Computed values

HSE06 on r2SCAN geometries gives an O atom (bonded to 4 Zn; 3.39 Å from the defect) at an O vacancy holding one H (charge +1; as H on metal; the missing O was bonded to 1 Ga and 2 Zn; nearest metals Ga at 1.7 Å, Zn at 1.9 Å, Zn at 2.1 Å, Ga at 3.2 Å and Zn at 3.2 Å) in amorphous Ga-Zn oxide (Ga:Zn = 1:5) (remark: such values missed their lab check; a learned potential made the glass; the sign means little, as η is near 1) a NQCC C_Q for ¹⁷O of -2.58 MHz.

LAK on r2SCAN geometries gives an O atom (bonded to 2 In and 1 Ga; 3.51 Å from the defect) at interstitial H (charge -1; as a hydroxyl; nearest metals Ga at 2.3 Å, Ga at 2.8 Å, Ga at 2.8 Å, Ga at 2.8 Å and Ga at 3.2 Å) in a-In-Ga-O (cation ratio In:Ga = 1:5) (remark: such values missed their lab check; a learned potential made the glass; the structure isn't a minimum in HSE06; metals trap two of the electrons, and in HSE06 such forms are almost never as stable as charge +1) a NQCC C_Q for ¹⁷O of 5.17 MHz.

r²SCAN gives an O atom (bonded to 2 Ga and 2 Zn; to 1 Ga and 2 Zn without the defect; 3.10 Å from the defect) at interstitial H (charge -1; as H on metal; nearest metals Zn at 1.7 Å, Zn at 1.7 Å, Ga at 3.1 Å, Ga at 3.2 Å and Ga at 3.4 Å) in a-Ga-Zn-O (cation ratio Ga:Zn = 1:1) (remark: such values missed their lab check; a learned potential made the glass; usually not the lowest form at this charge) a NQCC C_Q for ¹⁷O of -2.86 MHz and an electric-field-gradient (EFG) asymmetry η of 0.35.

r²SCAN predicts that an O atom (bonded to 1 In and 3 Zn; 3.21 Å from the defect) at an O vacancy with one H 2.9 Å away (charge -1; as H on metal; the missing O was bonded to 1 In and 3 Zn; the metals nearest to the vacant site are Zn at 1.5 Å, Zn at 1.6 Å, Zn at 1.9 Å, In at 2.7 Å and In at 2.9 Å) in a-In-Zn-O (cation ratio In:Zn = 1:2) (remark: such values missed their lab check; a learned potential made the glass; metals trap two of the electrons, and in HSE06 such forms are almost never as stable as charge +1) has a NQCC C_Q for ¹⁷O of 2.54 MHz and an electric-field-gradient (EFG) asymmetry η of 0.61.

LAK on r2SCAN geometries gives an O atom (bonded to 1 In, 1 Ga and 1 Zn; 2.80 Å from the defect) at an O vacancy with one H 2.4 Å away (charge -1; as H on metal; the missing O was bonded to 2 Ga and 1 Zn; the metals nearest to the vacant site are Zn at 1.4 Å, Ga at 1.4 Å, Ga at 2.0 Å, Zn at 3.4 Å and Zn at 3.7 Å) in amorphous InGaZnO4 (cooled at 3 K/ps) (remark: such values missed their lab check; a learned potential made the glass; it may ionize in a larger cell; metals trap two of the electrons, and in HSE06 such forms are almost never as stable as charge +1) a NQCC C_Q for ¹⁷O of 5.06 MHz.

r²SCAN gives an O atom (bonded to 2 In and 1 Zn; 1.75 Å from the defect) at interstitial H (charge +1; as a hydroxyl; nearest metals Zn at 2.4 Å, In at 2.6 Å, Zn at 2.7 Å, In at 2.7 Å and In at 2.8 Å) in a-In-Zn-O (cation ratio In:Zn = 5:1) (remark: such values missed their lab check; a learned potential made the glass) a NQCC C_Q for ¹⁷O of -3.48 MHz and an electric-field-gradient (EFG) asymmetry η of 0.84.

r²SCAN predicts that an O atom (bonded to 2 In and 1 Zn; to 3 In and 1 Zn without the defect; 1.55 Å from the defect) at interstitial H (charge -1; as a hydroxyl; nearest metals Zn at 2.5 Å, In at 2.6 Å, In at 2.6 Å, Ga at 2.6 Å and In at 2.9 Å) in a-In–Ga–Zn–O with cation ratio In:Ga:Zn = 3:1:1 (remark: such values missed their lab check; a learned potential made the glass; metals trap two of the electrons, and in HSE06 such forms are almost never as stable as charge +1; includes a lasting rearrangement of the glass) has a NQCC C_Q for ¹⁷O of 3.54 MHz and an electric-field-gradient (EFG) asymmetry η of 0.84.

LAK on r2SCAN geometries predicts that an O atom (bonded to 2 In and 2 Ga; 3.18 Å from the defect) at an O vacancy holding one H (charge -1; as H on metal; the missing O was bonded to 3 Ga; nearest metals Ga at 1.6 Å, In at 2.2 Å, Ga at 2.3 Å, Ga at 2.9 Å and Ga at 3.4 Å) in a-In-Ga-O (cation ratio In:Ga = 1:2) (remark: such values missed their lab check; a learned potential made the glass; metals trap two of the electrons, and in HSE06 such forms are almost never as stable as charge +1) has a NQCC C_Q for ¹⁷O of 1.57 MHz.

HSE06 on r2SCAN geometries gives an O atom (bonded to 3 Ga at 1.81 to 2.15 Å) in a-Ga2O3 (defect-free quenched configuration #6) (remark: such values missed their lab check; a learned potential made the glass) a NQCC C_Q for ¹⁷O of 3.71 MHz.

r²SCAN gives an O atom (bonded to 3 In and 1 Zn; 3.17 Å from the defect) at an O vacancy with one H 3.3 Å away (charge -1; as H on metal; the missing O was bonded to 3 In and 1 Zn; the metals nearest to the vacant site are In at 1.8 Å, In at 1.9 Å, In at 2.0 Å, In at 3.4 Å and In at 3.5 Å) in amorphous In-Zn oxide (In:Zn = 2:1) (remark: such values missed their lab check; a learned potential made the glass; metals trap two of the electrons, and in HSE06 such forms are almost never as stable as charge +1; the sign means little, as η is near 1) a NQCC C_Q for ¹⁷O of 3.95 MHz and an electric-field-gradient (EFG) asymmetry η of 0.95.

LAK on r2SCAN geometries predicts that an O atom (bonded to 1 Ga and 2 Zn; to 2 Ga and 2 Zn without the defect; 3.14 Å from the defect) at interstitial H (charge -1; as a hydroxyl; nearest metals Zn at 2.4 Å, Zn at 2.5 Å, Zn at 2.6 Å, Zn at 2.6 Å and Ga at 3.2 Å) in a-Ga-Zn-O (cation ratio Ga:Zn = 1:2) (remark: such values missed their lab check; a learned potential made the glass; metals trap two of the electrons, and in HSE06 such forms are almost never as stable as charge +1; includes a lasting rearrangement of the glass) has a NQCC C_Q for ¹⁷O of 4.37 MHz.

r²SCAN gives an O atom (bonded to 4 In at 2.13 to 2.27 Å) in a-In-Ga-O (cation ratio In:Ga = 2:1) (defect-free quenched configuration #3) (remark: such values missed their lab check; a learned potential made the glass; the sign means little, as η is near 1) a NQCC C_Q for ¹⁷O of 2.80 MHz and an electric-field-gradient (EFG) asymmetry η of 0.96.